DFT results

compound; space group; system; functional; remark; result
InGaZnO₄ (IGZO); P2/m; complex of a Hf substitutional on In and a vacancy on the Zn sublattice, Ga and Zn ordered in rows, charge 0, spin 1/2, on the In site with 6 O at a mean 2.19 Å, about C1 symmetry, nucleus: In with 6 O at 2.11 to 2.24 Å, 4.75 Å from the atom with the most spin; PBEsol on HSE06 geometries; "this charge is never the stable one; the sign means little, as η is near 1"; quadrupole coupling eQVzz/h of ¹¹⁵In 168 MHz
bixbyite indium oxide; Ia-3; complex of a N substitutional on O and a Si substitutional on In, charge +1, spin 1/2, on the In site with 6 O at a mean 2.19 Å, about C1 symmetry, nucleus: In with 5 O at 2.13 to 2.40 Å and 1 N at 2.14 Å, 2.14 Å from the atom with the most spin; PBEsol on HSE06 geometries; this charge is never the stable one; "quadrupole coupling eQVzz/h of ¹¹⁵In -157 MHz; net spin on the atom (in its Voronoi cell) -0.003 electrons"